Relaxed structures from a DFT study of HBr adsorbed on GaAs(110), with one OH on each top Ga and one H on each top As

They can include metastable forms and reference structures, such as a clean host or a free molecule. Learned potentials proposed many of the starting structures, and made any amorphous part.

A slab (As30BrGa30H25O12), relaxed in r2SCAN+rVV10 with the first 42 atoms held:
98
Lattice="11.9803 0 0 0 11.2952 0 0 0 29" pbc="T T F"
H 0.693 4.458 5.005
H 4.683 4.457 5.003
H 8.671 4.458 5
H 0.688 10.106 5.002
H 4.677 10.106 5
H 8.676 10.107 5.001
O 3.862 4.509 5.504
O 7.853 4.507 5.505
O 11.853 4.505 5.507
O 3.858 10.156 5.505
O 7.857 10.155 5.505
O 11.848 10.156 5.504
H 2.028 2.266 5.864
H 6.022 2.264 5.863
H 10.014 2.266 5.864
H 2.027 7.912 5.863
H 6.022 7.912 5.863
H 10.016 7.911 5.863
Ga 0.007 5.607 6.942
Ga 4 5.609 6.94
Ga 7.993 5.608 6.941
Ga 0.006 11.257 6.94
Ga 3.999 11.257 6.94
Ga 7.994 11.256 6.94
As 2.003 1.36 7.065
As 5.997 1.359 7.064
As 9.991 1.36 7.066
As 2.004 7.007 7.065
As 5.997 7.007 7.065
As 9.991 7.006 7.065
Ga 1.995 2.848 9.015
Ga 5.989 2.847 9.014
Ga 9.982 2.848 9.015
As 0 4.254 8.992
As 3.993 4.253 8.988
As 7.986 4.253 8.988
Ga 1.995 8.495 9.015
Ga 5.989 8.495 9.014
Ga 9.983 8.493 9.014
As -0.001 9.901 8.988
As 3.993 9.901 8.988
As 7.987 9.9 8.988
Ga 3.988 0.001 10.995
Ga 7.992 0.007 10.987
As 1.995 1.415 10.989
As 5.989 1.413 10.99
As 9.988 1.416 10.993
Ga 3.991 5.647 10.996
Ga 0 5.652 10.995
Ga 7.985 5.65 10.993
As 1.999 7.065 11
As 5.987 7.066 10.99
As 9.982 7.061 10.993
Ga 0.001 11.289 10.998
Ga 5.986 8.531 12.943
Ga 1.994 2.839 12.969
Ga 5.989 2.846 12.966
Ga 9.981 2.845 12.972
As 0 4.247 12.992
As 3.992 4.25 13.003
As 7.986 4.253 12.998
Ga 2.007 8.48 12.994
Ga 9.979 8.482 12.978
As 0.002 9.88 13
As 3.984 9.921 13.014
As 7.996 9.908 12.988
As 1.988 1.356 14.919
As 6 1.372 14.918
As 9.987 1.352 14.919
As 2.019 6.973 14.948
As 9.993 6.987 14.93
As 6.003 7.056 14.879
Ga 0.011 5.582 15.045
Ga 7.964 5.627 15.035
Ga -0.001 11.243 15.036
Ga 7.982 11.256 15.039
Ga 4.05 5.611 15.052
Ga 4.001 11.282 15.078
H 1.951 2.275 16.107
H 6.044 2.284 16.112
H 10.03 2.256 16.122
H 2.029 7.883 16.147
H 6.031 7.941 16.095
H 10.02 7.898 16.129
O 11.847 4.424 16.436
O 4.143 4.55 16.523
O 7.667 4.574 16.487
O 11.848 10.142 16.474
O 3.908 10.16 16.502
O 7.83 10.156 16.475
H 5.048 4.542 16.863
H 4.767 10.068 16.928
H 8.464 4.388 16.993
H 0.675 10.127 16.997
H 8.652 10.088 16.972
H 0.574 4.511 17.082
Br 3.84 2.119 18.418
H 3.834 0.886 19.128

A slab (As30BrGa30H25O12), relaxed in r2SCAN+rVV10 with the first 42 atoms held:
98
Lattice="11.9803 0 0 0 11.2952 0 0 0 29" pbc="T T F"
H 0.693 4.458 5.005
H 4.683 4.457 5.003
H 8.671 4.458 5
H 0.688 10.106 5.002
H 4.677 10.106 5
H 8.676 10.107 5.001
O 3.862 4.509 5.504
O 7.853 4.507 5.505
O 11.853 4.505 5.507
O 3.858 10.156 5.505
O 7.857 10.155 5.505
O 11.848 10.156 5.504
H 2.028 2.266 5.864
H 6.022 2.264 5.863
H 10.014 2.266 5.864
H 2.027 7.912 5.863
H 6.022 7.912 5.863
H 10.016 7.911 5.863
Ga 0.007 5.607 6.942
Ga 4 5.609 6.94
Ga 7.993 5.608 6.941
Ga 0.006 11.257 6.94
Ga 3.999 11.257 6.94
Ga 7.994 11.256 6.94
As 2.003 1.36 7.065
As 5.997 1.359 7.064
As 9.991 1.36 7.066
As 2.004 7.007 7.065
As 5.997 7.007 7.065
As 9.991 7.006 7.065
Ga 1.995 2.848 9.015
Ga 5.989 2.847 9.014
Ga 9.982 2.848 9.015
As 0 4.254 8.992
As 3.993 4.253 8.988
As 7.986 4.253 8.988
Ga 1.995 8.495 9.015
Ga 5.989 8.495 9.014
Ga 9.983 8.493 9.014
As -0.001 9.901 8.988
As 3.993 9.901 8.988
As 7.987 9.9 8.988
Ga 3.991 0.002 10.992
Ga 7.986 0.002 10.993
Ga 11.979 0.006 10.988
As 1.996 1.416 10.999
As 5.989 1.418 10.988
As 9.982 1.418 10.994
Ga 0.004 5.639 11.005
Ga 3.983 5.65 10.993
Ga 7.99 5.66 10.984
As 1.992 7.067 10.996
As 5.986 7.062 10.993
As 9.989 7.063 10.992
Ga 5.99 2.886 12.937
Ga 1.998 2.809 13.01
Ga 9.977 2.847 12.975
As 0.007 4.236 13.014
As 3.975 4.253 12.997
As 7.994 4.271 12.985
Ga 1.993 8.497 12.977
Ga 5.987 8.489 12.976
Ga 9.982 8.499 12.966
As 3.995 9.9 12.996
As 7.983 9.902 13
As 11.978 9.902 12.986
As 5.998 1.424 14.878
As 9.979 1.357 14.922
As 2.001 7.012 14.929
As 5.994 6.997 14.926
As 9.991 7.014 14.915
As 2.008 1.296 14.972
Ga 0.002 5.612 15.05
Ga 3.994 5.605 15.046
Ga 7.997 5.611 15.043
Ga 4.061 11.256 15.042
Ga 7.956 11.287 15.031
Ga 11.955 11.222 15.05
H 6.024 2.312 16.091
H 10.008 2.261 16.125
H 2.014 7.915 16.136
H 6.008 7.901 16.128
H 10.033 7.923 16.113
H 2.029 2.215 16.165
O 11.698 10.059 16.416
O 3.838 4.49 16.47
O 7.899 4.508 16.479
O 11.823 4.532 16.5
O 4.237 10.142 16.467
O 7.653 10.235 16.485
H 5.152 10.137 16.779
H 8.74 4.448 16.945
H 0.671 4.446 16.984
H 4.637 4.464 17.006
H 8.458 10.01 16.961
H 0.437 10.071 17.06
Br 2.365 10.222 18.672
H 1.389 10.253 19.712

A slab (As30BrGa30H25O12), relaxed in r2SCAN+rVV10 with the first 42 atoms held:
98
Lattice="11.9803 0 0 0 11.2952 0 0 0 29" pbc="T T F"
H 0.693 4.458 5.005
H 4.683 4.457 5.003
H 8.671 4.458 5
H 0.688 10.106 5.002
H 4.677 10.106 5
H 8.676 10.107 5.001
O 3.862 4.509 5.504
O 7.853 4.507 5.505
O 11.853 4.505 5.507
O 3.858 10.156 5.505
O 7.857 10.155 5.505
O 11.848 10.156 5.504
H 2.028 2.266 5.864
H 6.022 2.264 5.863
H 10.014 2.266 5.864
H 2.027 7.912 5.863
H 6.022 7.912 5.863
H 10.016 7.911 5.863
Ga 0.007 5.607 6.942
Ga 4 5.609 6.94
Ga 7.993 5.608 6.941
Ga 0.006 11.257 6.94
Ga 3.999 11.257 6.94
Ga 7.994 11.256 6.94
As 2.003 1.36 7.065
As 5.997 1.359 7.064
As 9.991 1.36 7.066
As 2.004 7.007 7.065
As 5.997 7.007 7.065
As 9.991 7.006 7.065
Ga 1.995 2.848 9.015
Ga 5.989 2.847 9.014
Ga 9.982 2.848 9.015
As 0 4.254 8.992
As 3.993 4.253 8.988
As 7.986 4.253 8.988
Ga 1.995 8.495 9.015
Ga 5.989 8.495 9.014
Ga 9.983 8.493 9.014
As -0.001 9.901 8.988
As 3.993 9.901 8.988
As 7.987 9.9 8.988
Ga 3.993 0.002 10.992
Ga 7.986 0 10.995
Ga 11.978 0.005 10.988
As 1.996 1.415 10.997
As 5.99 1.417 10.989
As 9.981 1.418 10.995
Ga 0.003 5.641 11.004
Ga 3.985 5.651 10.992
Ga 7.989 5.657 10.986
As 1.994 7.067 10.994
As 5.987 7.063 10.994
As 9.988 7.062 10.993
Ga 5.99 2.881 12.942
Ga 1.998 2.816 12.999
Ga 9.98 2.844 12.978
As 0.007 4.239 13.01
As 3.978 4.255 12.996
As 7.995 4.266 12.988
Ga 1.995 8.5 12.971
Ga 5.987 8.491 12.976
Ga 9.982 8.491 12.972
As 3.996 9.903 12.999
As 7.985 9.899 13.002
As 11.976 9.898 12.985
As 9.988 1.35 14.926
As 5.999 1.415 14.883
As 2.001 7.021 14.922
As 5.992 6.997 14.925
As 9.993 7.003 14.922
As 2.007 1.313 14.959
Ga 0.014 5.609 15.05
Ga 3.987 5.61 15.045
Ga 7.993 5.607 15.044
Ga 11.972 11.217 15.045
Ga 4.049 11.262 15.045
Ga 7.96 11.283 15.035
H 2.023 2.232 16.149
H 6.028 2.305 16.096
H 10.012 2.256 16.128
H 2.01 7.925 16.125
H 6.009 7.901 16.127
H 10.032 7.912 16.121
O 11.782 10.026 16.399
O 3.808 4.506 16.474
O 7.87 4.503 16.479
O 11.884 4.522 16.498
O 4.173 10.162 16.487
O 7.665 10.233 16.49
H 5.083 10.136 16.81
H 4.618 4.434 16.991
H 8.698 4.446 16.967
H 0.747 4.456 16.96
H 8.475 9.993 16.952
H 0.434 10.177 17.112
Br 2.356 10.985 18.644
H 1.43 0.132 19.634

A slab (As30BrGa30H25O12), relaxed in r2SCAN+rVV10 with the first 42 atoms held:
98
Lattice="11.9803 0 0 0 11.2952 0 0 0 29" pbc="T T F"
H 0.693 4.458 5.005
H 4.683 4.457 5.003
H 8.671 4.458 5
H 0.688 10.106 5.002
H 4.677 10.106 5
H 8.676 10.107 5.001
O 3.862 4.509 5.504
O 7.853 4.507 5.505
O 11.853 4.505 5.507
O 3.858 10.156 5.505
O 7.857 10.155 5.505
O 11.848 10.156 5.504
H 2.028 2.266 5.864
H 6.022 2.264 5.863
H 10.014 2.266 5.864
H 2.027 7.912 5.863
H 6.022 7.912 5.863
H 10.016 7.911 5.863
Ga 0.007 5.607 6.942
Ga 4 5.609 6.94
Ga 7.993 5.608 6.941
Ga 0.006 11.257 6.94
Ga 3.999 11.257 6.94
Ga 7.994 11.256 6.94
As 2.003 1.36 7.065
As 5.997 1.359 7.064
As 9.991 1.36 7.066
As 2.004 7.007 7.065
As 5.997 7.007 7.065
As 9.991 7.006 7.065
Ga 1.995 2.848 9.015
Ga 5.989 2.847 9.014
Ga 9.982 2.848 9.015
As 0 4.254 8.992
As 3.993 4.253 8.988
As 7.986 4.253 8.988
Ga 1.995 8.495 9.015
Ga 5.989 8.495 9.014
Ga 9.983 8.493 9.014
As -0.001 9.901 8.988
As 3.993 9.901 8.988
As 7.987 9.9 8.988
Ga 3.968 0.018 10.979
Ga 8.002 0.029 10.972
As 1.984 1.431 11.002
As 5.985 1.416 10.997
As 9.998 1.431 10.993
Ga 0.006 5.644 10.998
Ga 3.99 5.635 11.005
Ga 7.984 5.649 10.991
As 1.998 7.055 11.001
As 5.987 7.059 10.977
As 9.984 7.055 10.995
Ga 0.003 11.283 11.007
Ga 5.999 8.599 12.862
Ga 1.974 2.801 13.032
Ga 6.006 2.809 13.007
Ga 9.998 2.875 12.965
As 3.996 4.212 13.018
As 0.018 4.266 13.01
As 7.979 4.254 13.002
Ga 1.987 8.444 13.011
Ga 9.962 8.474 12.983
As 3.956 9.896 12.955
As 8.013 9.944 12.967
As 11.972 9.864 13.011
As 6.026 7.183 14.807
As 5.985 1.285 14.941
As 10.001 1.399 14.894
Ga 4.098 5.745 14.911
As 1.988 1.335 14.987
Ga 7.92 5.676 14.997
As 1.989 6.949 15.006
As 9.974 6.989 14.952
Ga 3.955 11.197 15.012
Ga 11.969 11.244 15.035
Ga 11.942 5.542 15.114
Ga 8.039 11.255 15.05
H 5.969 8.044 16.036
H 5.976 2.186 16.147
H 10.059 2.308 16.093
H 9.967 7.901 16.146
H 2.071 2.244 16.247
H 2.079 7.889 16.177
O 3.939 9.924 16.308
O 7.34 4.652 16.423
O 11.679 10.076 16.403
O 11.605 4.442 16.489
O 4.679 4.804 16.483
O 8.133 10.116 16.452
H 5.656 4.66 16.634
H 9.035 10.089 16.795
H 0.416 4.194 17
H 4.036 4.28 17.077
H 8 4.423 17.084
H 0.204 10.283 17.195
H 4.143 10.264 17.184
Br 2.451 3.474 18.001

A slab (As30BrGa30H25O12), relaxed in r2SCAN+rVV10 with the first 42 atoms held:
98
Lattice="11.9803 0 0 0 11.2952 0 0 0 29" pbc="T T F"
H 0.693 4.458 5.005
H 4.683 4.457 5.003
H 8.671 4.458 5
H 0.688 10.106 5.002
H 4.677 10.106 5
H 8.676 10.107 5.001
O 3.862 4.509 5.504
O 7.853 4.507 5.505
O 11.853 4.505 5.507
O 3.858 10.156 5.505
O 7.857 10.155 5.505
O 11.848 10.156 5.504
H 2.028 2.266 5.864
H 6.022 2.264 5.863
H 10.014 2.266 5.864
H 2.027 7.912 5.863
H 6.022 7.912 5.863
H 10.016 7.911 5.863
Ga 0.007 5.607 6.942
Ga 4 5.609 6.94
Ga 7.993 5.608 6.941
Ga 0.006 11.257 6.94
Ga 3.999 11.257 6.94
Ga 7.994 11.256 6.94
As 2.003 1.36 7.065
As 5.997 1.359 7.064
As 9.991 1.36 7.066
As 2.004 7.007 7.065
As 5.997 7.007 7.065
As 9.991 7.006 7.065
Ga 1.995 2.848 9.015
Ga 5.989 2.847 9.014
Ga 9.982 2.848 9.015
As 0 4.254 8.992
As 3.993 4.253 8.988
As 7.986 4.253 8.988
Ga 1.995 8.495 9.015
Ga 5.989 8.495 9.014
Ga 9.983 8.493 9.014
As -0.001 9.901 8.988
As 3.993 9.901 8.988
As 7.987 9.9 8.988
Ga 11.974 0.011 10.987
As 2.001 1.401 10.992
As 6.012 1.384 10.976
As 9.954 1.381 10.963
Ga 0.006 5.684 10.977
Ga 4 5.652 10.999
Ga 7.971 5.689 10.951
As 2.008 7.081 11
As 5.985 7.092 11.012
As 9.976 7.085 11.002
Ga 4.007 11.291 11
Ga 7.976 11.193 11.078
Ga 9.97 2.905 12.841
Ga 6.009 2.805 12.943
As 7.964 4.26 12.917
Ga 9.847 8.578 12.946
Ga 1.983 2.816 12.975
As 3.994 4.207 12.985
As 0.012 4.263 12.956
Ga 1.998 8.518 12.978
Ga 6.13 8.535 13
As 4.042 9.859 13.001
As 11.943 9.878 12.98
As 7.983 10.091 13.253
Ga 11.837 0.011 14.945
As 1.985 1.286 14.928
As 6.024 6.933 14.922
As 1.999 6.987 14.892
As 9.953 7.002 14.852
As 5.97 1.504 15.042
As 10.107 1.718 14.951
Ga 8.018 5.517 15
Ga 3.999 5.564 15.009
Ga 11.955 5.626 14.993
Ga 4.056 11.251 14.992
H 10.741 2.769 15.837
H 5.392 2.569 15.951
H 2.027 2.191 16.133
H 9.918 7.826 16.115
H 2.016 7.859 16.122
Ga 8.113 1.193 16.207
H 6.039 7.786 16.164
O 8.129 4.316 16.383
O 3.814 4.411 16.411
O 11.233 10.375 16.438
O 11.77 4.63 16.51
H 11.734 9.59 16.68
H 9.655 10.474 16.696
H 9 4.375 16.796
O 8.664 10.65 16.846
H 0.638 4.384 16.894
Br 4.023 9.964 16.96
H 4.207 4.739 17.225
H 8.543 10.73 17.803
O 7.997 1.715 17.923
H 7.706 2.633 17.966

A slab (As30BrGa30H25O12), relaxed in r2SCAN+rVV10 with the first 42 atoms held:
98
Lattice="11.9803 0 0 0 11.2952 0 0 0 29" pbc="T T F"
H 0.693 4.458 5.005
H 4.683 4.457 5.003
H 8.671 4.458 5
H 0.688 10.106 5.002
H 4.677 10.106 5
H 8.676 10.107 5.001
O 3.862 4.509 5.504
O 7.853 4.507 5.505
O 11.853 4.505 5.507
O 3.858 10.156 5.505
O 7.857 10.155 5.505
O 11.848 10.156 5.504
H 2.028 2.266 5.864
H 6.022 2.264 5.863
H 10.014 2.266 5.864
H 2.027 7.912 5.863
H 6.022 7.912 5.863
H 10.016 7.911 5.863
Ga 0.007 5.607 6.942
Ga 4 5.609 6.94
Ga 7.993 5.608 6.941
Ga 0.006 11.257 6.94
Ga 3.999 11.257 6.94
Ga 7.994 11.256 6.94
As 2.003 1.36 7.065
As 5.997 1.359 7.064
As 9.991 1.36 7.066
As 2.004 7.007 7.065
As 5.997 7.007 7.065
As 9.991 7.006 7.065
Ga 1.995 2.848 9.015
Ga 5.989 2.847 9.014
Ga 9.982 2.848 9.015
As 0 4.254 8.992
As 3.993 4.253 8.988
As 7.986 4.253 8.988
Ga 1.995 8.495 9.015
Ga 5.989 8.495 9.014
Ga 9.983 8.493 9.014
As -0.001 9.901 8.988
As 3.993 9.901 8.988
As 7.987 9.9 8.988
Ga 7.993 0.029 10.972
As 2.009 1.403 10.974
As 5.965 1.392 10.975
As 9.993 1.423 10.993
Ga 7.974 5.648 11.001
Ga 0.008 5.661 10.992
Ga 3.995 5.663 10.979
As 2.006 7.078 11.017
As 5.982 7.081 10.996
As 9.979 7.051 10.993
Ga 3.974 11.223 11.05
Ga 0.006 11.292 11.001
Ga 5.866 8.683 12.849
Ga 1.993 2.824 12.944
As 7.986 9.895 12.936
Ga 5.989 2.775 12.974
Ga 9.987 2.825 12.991
As 0.001 4.241 12.988
As 4.009 4.218 12.983
As 7.973 4.223 13.014
Ga 9.976 8.482 12.966
Ga 2.12 8.566 12.972
As 0.02 9.853 12.983
As 3.967 10.127 13.206
As 6.001 7.2 14.772
As 9.985 1.289 14.911
Ga 4.094 5.731 14.881
As 2.016 6.992 14.938
As 9.984 6.99 14.939
As 6.02 1.373 15.009
As 1.895 1.505 14.995
Ga 0.007 5.571 15.028
Ga 7.901 5.711 14.961
Ga 0.043 11.202 15.013
Ga 7.974 11.17 15.002
H 6.508 2.416 15.988
H 1.381 2.555 15.953
H 5.964 8.005 16.042
Ga 3.909 0.712 16.101
H 10.018 2.185 16.125
H 9.975 7.907 16.133
H 2.088 7.867 16.162
O 11.925 4.387 16.41
O 7.961 10.006 16.395
O 4.697 4.799 16.518
O 7.299 4.84 16.492
O 0.049 10.117 16.467
H 5.713 4.742 16.586
O 3.629 10.297 16.637
H 4.32 3.978 16.913
H 7.884 4.197 16.901
H 0.925 10.112 16.872
H 8.683 10.165 17.011
H 0.083 4.792 17.271
H 4.113 10.113 17.449
Br 3.987 2.084 18.097

A slab (As30Ga30H24O12), relaxed in r2SCAN+rVV10 with the first 42 atoms held:
96
Lattice="11.9803 0 0 0 11.2952 0 0 0 29" pbc="T T F"
H 0.693 4.458 5.005
H 4.683 4.457 5.003
H 8.671 4.458 5
H 0.688 10.106 5.002
H 4.677 10.106 5
H 8.676 10.107 5.001
O 3.862 4.509 5.504
O 7.853 4.507 5.505
O 11.853 4.505 5.507
O 3.858 10.156 5.505
O 7.857 10.155 5.505
O 11.848 10.156 5.504
H 2.028 2.266 5.864
H 6.022 2.264 5.863
H 10.014 2.266 5.864
H 2.027 7.912 5.863
H 6.022 7.912 5.863
H 10.016 7.911 5.863
Ga 0.007 5.607 6.942
Ga 4 5.609 6.94
Ga 7.993 5.608 6.941
Ga 0.006 11.257 6.94
Ga 3.999 11.257 6.94
Ga 7.994 11.256 6.94
As 2.003 1.36 7.065
As 5.997 1.359 7.064
As 9.991 1.36 7.066
As 2.004 7.007 7.065
As 5.997 7.007 7.065
As 9.991 7.006 7.065
Ga 1.995 2.848 9.015
Ga 5.989 2.847 9.014
Ga 9.982 2.848 9.015
As 0 4.254 8.992
As 3.993 4.253 8.988
As 7.986 4.253 8.988
Ga 1.995 8.495 9.015
Ga 5.989 8.495 9.014
Ga 9.983 8.493 9.014
As -0.001 9.901 8.988
As 3.993 9.901 8.988
As 7.987 9.9 8.988
Ga 4.009 0.018 10.974
Ga 11.969 0.02 10.98
As 1.997 1.412 10.991
As 6.02 1.397 10.985
As 9.953 1.395 10.976
Ga 4.002 5.652 10.999
Ga 7.983 5.667 10.973
Ga 11.971 5.67 10.988
As 2.001 7.067 10.996
As 5.995 7.08 11.007
As 9.974 7.086 11.002
Ga 7.983 11.196 11.072
Ga 9.962 2.852 12.92
Ga 9.865 8.602 12.933
Ga 6.012 2.817 12.965
Ga 1.97 2.853 12.958
As 3.996 4.221 12.992
As 7.979 4.263 12.975
As 11.962 4.265 12.988
Ga 1.947 8.498 12.975
Ga 6.178 8.533 12.981
As 4.038 9.801 12.953
As 11.95 9.909 12.969
As 7.995 10.109 13.244
Ga 4.066 0.261 14.553
As 1.935 1.304 14.918
As 1.999 6.999 14.914
As 6.03 6.96 14.918
As 9.976 7.08 14.852
As 10.072 1.609 15.017
Ga 4.006 5.583 15.017
Ga 8.063 5.591 15.037
Ga 11.935 5.659 15.015
Ga 11.818 11.21 15.026
As 6.046 1.483 15.076
H 5.375 2.531 15.941
H 10.709 2.668 15.891
H 2.167 2.223 16.091
H 6.034 7.84 16.143
H 1.974 7.901 16.121
H 9.964 7.929 16.093
Ga 8.19 0.927 16.407
O 3.851 4.42 16.412
O 8.223 4.5 16.491
O 11.681 4.635 16.501
O 11.718 10.119 16.458
H 9.13 4.544 16.826
H 10.818 10.167 16.814
O 8.508 10.483 16.823
H 0.508 4.466 16.996
H 4.347 4.683 17.193
H 7.806 2.881 17.55
H 8.184 10.303 17.712
O 7.847 1.953 17.833
